First-principles data

C13H12N4O (P21)
functional: r2SCAN+rVV10
hole effective mass along the a axis: 6.0 m_0
hole effective mass along the b axis: 10 m_0